Calculated properties

monoclinic HfO2 in P21/c, interstitial Ti by DD-RSH-CAM (remark: a lower state may be missing; less sure for a partly filled d or f shell; a charge may not be stable; this method missed its lab check) → transition level above valence band (+1/0) 5.85 eV, transition level below conduction band (+1/0) 0.93 eV, transition level above valence band (0/-1) 5.89 eV, transition level below conduction band (0/-1) 0.90 eV
non-crystalline In–Ga–Zn oxide with [In]:[Ga]:[Zn] = 2:1:2, O atom (neighbours Zn at 1.97 Å (which has 4 O), Zn at 2.04 Å (5 O), In at 2.11 Å (5 O), In at 2.18 Å (6 O)), defect-free quenched configuration #4, spectral broadening 1 eV, measured ZnO peak used as the energy calibration standard by r²SCAN with half a core hole (remark: such values missed their lab check; a learned potential made the glass) → onset of the O K-edge absorption (where the cross-section reaches 0.25 Mb) 531.97 eV, centroid of the O K-edge absorption (over 528 to 548 eV) 538.76 eV, peak energy of the O K-edge absorption (1st of 2 peaks) 534.5 eV, peak energy of the O K-edge absorption (2nd of 2 peaks) 538.2 eV
aqueous cleavage of the Si-O bond of Si-OH at a corner of the cage Si4O6, whose other corners bear H (a cluster model of SiO2) by H3PO4, 3 additional explicit waters, etchant concentration 1 mol/L, associative mechanism, alternative to the lowest-energy path located by ωB97M-V/SMD//B3LYP-D4 (remark: this method missed its lab check) → Gibbs energy barrier at 25 °C (largest rise from the reactants or any minimum reached first) 52.8 kJ/mol
bare TiN(100) surface, reaction Ru(EtCp)(dmpd) → Ru(dmpd)* + EtCp* (Ru(EtCp)(dmpd) = (2,4-dimethylpentadienyl)(ethylcyclopentadienyl)ruthenium) at a full inhibitor layer of ethanol (bound by EtOH → C2H5O* + ½ H2; 6.7 per nm²), 1.78 nm² periodic slab, gas held at 10 Pa by transition-state theory on r²SCAN+rVV10 (remark: not checked against measurements; a surface atom is drawn up, over an unknown barrier; from a constrained structure, not a true saddle; the final products' energy is unknown; with estimated vibrations) → log10 of the net rate per site in s⁻¹, ignoring competing reactions (150 °C) -69.6, log10 of the net rate per site in s⁻¹, ignoring competing reactions (250 °C) -56.5, log10 of the net rate per site in s⁻¹, ignoring competing reactions (350 °C) -47.6
the aqueous conversion of [La(HO2)3(H2O)3] (roughly tricapped trigonal prismatic, singlet, ligand bound by 3 O and 3 OH, protonated at coordinated O ×3) to [La(HO2)3(H2O)2] (square antiprismatic, singlet, ligand bound by 3 O and 3 OH, protonated at coordinated O ×3), balanced by liquid water; ligand, in any protonation state: peroxide by PBE0-D3(BJ)/SMD//B3LYP-D4 with no outer waters (remark: not checked against measurements) → standard Gibbs energy change at 25 °C -1.7 kJ/mol
AlTiN2 in I4_1/amd, #141, Sn diffusion via vacancies, ordered compound, not a random alloy, X_N–V_N pair (X = migrating atom) by DFT (r2SCAN) → Bader charge of Sn (at the transition state) -1.28 e, magnetic moment of Sn (at the transition state) 0.0 μB, relaxation volume (at the transition state) 29.3 Å³, shortest Sn-N distance (at the transition state) 2.19 Å, shortest Sn-Al distance (at the transition state) 2.34 Å, shortest Sn-Ti distance (at the transition state) 2.37 Å
Ir3Si4 in Pnma, #62 by optB88-vdW//rev-vdW-DF2 → energy of formation -0.57 eV/atom
reduced-density amorphous InGaZnO4 (ρ = 5.24 g cm⁻³), Zn atom (bonded to 4 O; 2.65 Å from the defect) at interstitial H (charge -1; as H on metal; nearest metals In at 1.8 Å, Zn at 2.7 Å, Zn at 2.7 Å, Ga at 2.9 Å and Ga at 3.3 Å) by DFT (r2SCAN) (remark: not checked against measurements; a learned potential made the glass; usually not the lowest form at this charge; without the cell's charged background, about 0.2 eV higher per unit of positive charge; with the core hole its sign may differ) → initial-state Zn 1s binding-energy shift (relative to its element's mean in the defect-free film) -0.42 eV, initial-state Zn 1s binding-energy shift (relative to the same atom without the defect) -0.20 eV
reaction W(Cp)* → W* + (Cp)* on W(110) by rev-vdW-DF2 (remark: this method missed its lab check; no saddle, and the path may rise further) → energy of the proposed path's top above the adsorbed reactant 0.13 eV
wurtzite Al0.75Sc0.25N doped with 2.08% La on the cation sites, σ = 0, monodomain, single SQS configuration, Al35Sc12LaN48 by hybrid DFT (HSE06) (remark: not checked against measurements) → piezoelectric constant e33 2.23 C/m², piezoelectric constant e31 -0.69 C/m², piezoelectric constant e15 -0.33 C/m², piezoelectric constant e31,f of a clamped film -1.83 C/m²
alpha-germanium, vacancy, at the measured lattice, charge -1, spin 1/2, about Cs symmetry, nucleus: Ge with 3 Ge at 2.48 to 2.57 Å, 3.49 Å from the atom with the most spin, mean of 2 alike by hybrid DFT (HSE06) (remark: probably depends on the cell's size; sensitive to the k-mesh; the isotropic part lacks core polarization) → isotropic ⁷³Ge hyperfine coupling a -19.1 MHz, axial ⁷³Ge hyperfine coupling b (A∥ = a + 2b) -1.28 MHz
amorphous Si3N4 film surface with NH2 and NH site densities of 4.3 and 4.3 nm⁻², respectively, reaction SiMe3(NHSiMe3) → hmds* + H* (by N-H scission, opening one of the surface's Si-N bonds; SiMe3(NHSiMe3) = hexamethyldisilazane), 1.16 nm² periodic slab, gas held at 10 Pa by transition-state theory on rev-vdW-DF2//r²SCAN+rVV10 (remark: this method missed its lab check on sticking probabilities; its edge-sharing tetrahedra may be unusually reactive; one patch of a glass that a learned potential made; the saddle covers only part of the step; the slab has a lower form; with estimated vibrations) → log10 of the rate constant of the reaction from the adsorbed state in s⁻¹ (250 °C) -9.1
the gas-phase reaction Al(acac)(CH3)2 → Al(CH3C(O)CHC(CH2)O)(CH3) + CH4, acac: acetylacetonate by rev-vdW-DF2//PBE0-D3(BJ) (remark: the same calculation in ωB97M-V missed its lab check on main-group barriers) → activation enthalpy at 298 K (one step) 198.2 kJ/mol
amorphous Ta2O5 with 4.7 OH per nm², reaction MoCl5 → MoCl4* + Cl* at a full inhibitor layer of aniline (bound by aniline + OH* → C6H6N* + H2O; 3.9 per nm²), 1.27 nm² cell by HSE06-D3(BJ)//r²SCAN+rVV10 (remark: not checked against measurements; from a constrained structure, not a true saddle; one patch of a glass that a learned potential made; the constraint may raise the top; the slab has a lower form) → transition-state energy (relative to the separated reactants) 0.95 eV
gaseous AlMe(OH)2, name: dihydroxo(methyl)aluminium by ωB97M-V without VV10//ωB97X-D3(BJ) → dipole moment 1.46 D
elementary reaction Ta(NH2)Cl2* + H* → Ta(NH2)Cl* + HCl* on ε-TaN(10-11) with N termination by harmonic transition-state theory on RPBE//rev-vdW-DF2 (remark: a much lower path may exist; the saddle is mainly another motion than the bond's breaking; a reactant or product has no intact minimum) → log10 of the forward rate constant in s⁻¹ (200 °C, per site at unit coverages) -16.4, log10 of the forward rate constant in s⁻¹ (300 °C, per site at unit coverages) -11.0, log10 of the forward rate constant in s⁻¹ (400 °C, per site at unit coverages) -7.2